{"formula": "interstitial H in loosely packed, low-density amorphous InGaZnO4 (5.53 g/cm³)", "case": "-1 charge state, H–Ga bond lengths 1.67 Å and 1.97 Å, shortest H···O distance 2.48 Å", "xc": "r2SCAN", "remark": "a learned potential made the glass; this method's wavenumbers just missed their lab check", "top harmonic frequency among the H vibrations [1/cm]": 1540, "net Bader charge of H [e]": -0.48}
{"formula": "bare monoclinic HfO2(001)", "case": "ordered monolayer of the carboxylic acid C7H6O2 (R-COOH → RCOO* + H*, R = phenyl, H* on a surface anion), 2.53 molecules per nm², 2 per cell", "xc": "optB88-vdW on rev-vdW-DF2 geometries", "remark": "not checked against measurements; includes a rearrangement of the surface", "ΔE_rxn per molecule (vs uncoated surface + gas, negative if favourable) [eV]": -3.10}
{"formula": "amorphous SiO2 with 4.1 OH/nm²", "case": "tricarbonyl(cycloheptatriene)molybdenum adsorbed on a full inhibitor layer of acetic acid (bound by AcOH + OH* → C2H3O2* + H2O; 3.4 per nm²), less one molecule per cell,, 1.45 nm² supercell", "xc": "ωB97M-V//r2SCAN+rVV10", "remark": "not checked against measurements; one patch of a glass that a learned potential made; the slab has a lower form", "adsorption energy of the intact molecule, negative when bound [eV]": -0.83}